{"formula": "CoGa3O6", "sg": "P21/m", "xc": "DFT-r2SCAN", "bulk elastic modulus [GPa]": 190}
{"formula": "orthorhombic Ru3GaGe2", "sg": "P212121", "xc": "DFT-r2SCAN", "G-modulus [GPa]": 94, "modulus of elasticity [GPa]": 243}
{"formula": "hexagonal KNaF2", "sg": "P63/mmc", "xc": "DFT-r2SCAN", "ε_elec from r2SCAN": 1.93}
{"formula": "cadmium silicon diphosphide chalcopyrite", "xc": "r²SCAN+rVV10", "crystal density [g/cm³]": 4.00, "signed distance to the hull of all other phases (positive above) [meV/atom]": -121, "cohesive energy per atom [eV per atom]": 3.60, "measured": "density 3.998 g/cm³ (X-ray)"}
{"formula": "triclinic Sr4Sm4Ga3AlO16", "sg": "P1", "xc": "DFT-r2SCAN", "splitting between the spin-up and spin-down conduction band minima [eV]": 0.00, "energy separation to the next conduction band at the CBM [eV]": 0.64, "minimum splitting between the top two valence bands near the VBM [eV]": 0.01, "effective hole mass m_h* along the direction of smallest mass [m₀]": 3.29, "maximum eigenvalue of the hole effective-mass tensor [m₀]": 10.18, "splitting between the spin-up and spin-down valence band maxima [eV]": 0.00}
{"formula": "AgHgAl", "sg": "P-3m1", "case": "(10-13) surface", "xc": "DFT-r2SCAN", "γ_surf [J/m^2]": 0.49}
{"formula": "monoclinic GaAl2Sb3", "sg": "Cc", "xc": "G0W0 with spin-orbit coupling", "calculated energy band gap [eV]": 1.54}
{"formula": "orthorhombic Ni3Sb", "sg": "Cmcm", "xc": "DFT-r2SCAN", "G-modulus [GPa]": 53, "modulus of elasticity [GPa]": 143}
{"formula": "orthorhombic LiZn2BO4", "sg": "Pmn21", "xc": "DFT-r2SCAN", "net magnetic moment μ [Bohr magnetons per atom]": 0.00}
{"formula": "rhombohedral V16Cd8C11", "sg": "R-3m", "xc": "DFT-r2SCAN", "net magnetic moment μ [Bohr magnetons per atom]": 0.00}
{"formula": "Ti10C9Sb2", "sg": "R-3m", "xc": "DFT-r2SCAN", "crystal density [g/cm³]": 5.34, "cohesive energy per atom [eV per atom]": 6.63, "density of states at the Fermi level [per eV per atom]": 0.22}
{"formula": "orthorhombic Hf2ZrC3", "sg": "Immm", "xc": "DFT-r2SCAN", "mean atomic volume [A^3/atom]": 12.7}
{"formula": "orthorhombic Co2Cr3O12", "sg": "Pbcn", "case": "(100)-oriented surface", "xc": "the study of adsorption in HSE06 (starting from r²SCAN's structures)", "adsorption energy E_ads of CO calculated with the HSE06 hybrid functional [eV]": -1.12, "adsorption energy E_ads of H2O calculated with the HSE06 hybrid functional [eV]": -1.28, "E_ads(CO) − E_ads(H2O) (HSE06) [eV]": 0.16}
{"formula": "tetragonal Y2CoIn", "sg": "P4/mmm", "xc": "DFT-r2SCAN", "area-weighted mean surface energy from the Wulff construction [J/m^2]": 1.26, "surface area fraction of the dominant form on the equilibrium crystal shape [%]": 40, "equilibrium crystal shape (ECS) flatness": 1.08, "equilibrium crystal shape (ECS) elongation": 1, "sphericity (Wulff construction)": 0.96, "formation energy ΔE_f for a 5 nm crystallite [eV per atom]": -0.170}
{"formula": "layered perovskite K2SrTa2O7", "xc": "DFT-r2SCAN", "G-modulus [GPa]": 61, "modulus of elasticity [GPa]": 155}
{"formula": "trigonal Bi2Cd3I12", "sg": "P-31m", "case": "Na_Cd defect", "xc": "the study of a defect (r²SCAN+rVV10, against HSE06's band edges, with one trapped carrier's self-interaction removed)", "formation energy of the defect with the Fermi level at mid-gap, under growth conditions that favour it [eV]": 0.36}
{"formula": "MgV2O4", "sg": "I41/a", "xc": "r²SCAN+U", "G-modulus [GPa]": 71, "modulus of elasticity [GPa]": 188}
{"formula": "Hf4Si2As6H", "sg": "Cmm2", "case": "no spin", "xc": "DFT-r2SCAN", "mean atomic volume [A^3/atom]": 17.0}
{"formula": "orthorhombic Ba2PtAu2", "sg": "Cmce", "case": "(111)-oriented surface", "xc": "DFT-r2SCAN", "γ_surf [J/m^2]": 0.44}
{"formula": "orthorhombic Ta3W", "sg": "Immm", "case": "(015)-oriented surface", "xc": "DFT-r2SCAN", "γ_surf [J/m^2]": 3.05}
{"formula": "triclinic Bi8In3IrTa3SbO28", "sg": "P1", "case": "(101)-oriented surface", "xc": "DFT-r2SCAN", "remark": "may be polar", "γ_surf [J/m^2]": 0.89}
{"formula": "monoclinic NaSr6O6(O2)", "sg": "P21/m", "xc": "DFT-r2SCAN", "largest atomic magnetic moment [Bohr magnetons]": 0.33, "saturation magnetisation μ_0M_s [T]": 0.00, "ferromagnetic stabilization energy relative to the lowest competing magnetic order [meV per magnetic atom]": -13}
{"formula": "tetragonal Ca39RuO40", "sg": "P4/m", "xc": "DFT-r2SCAN", "bulk elastic modulus [GPa]": 119}
{"formula": "tetragonal PdAu7", "sg": "I4/mmm", "case": "(116)-oriented surface", "xc": "DFT-r2SCAN", "workfunction [eV]": 5.16}